At the DFT-LDA level, hexagonal Mo1 Nb1 S8 W2 (P-6m2, hexagonal) (remark: doubtful: it includes the strain energy of another functional's geometry) shows a formation energy from the elements of -1.10 eV/atom.
At the RPBE level, cubic Fe2 Y1 (Fd-3m, cubic) (remark: doubtful: it includes the strain energy of another functional's geometry) shows a formation energy from the elements of -0.02 eV/atom.
At the PBE+U level, tetragonal Co4 Eu1 Sn6 (I-42m, tetragonal) shows a formation energy from the elements of -0.22 eV/atom.
According to RPBE, trigonal F6 Pt1 Rb2 (P-3m1, trigonal) (remark: doubtful: it includes the strain energy of another functional's geometry) has a formation energy from the elements of -2.14 eV/atom.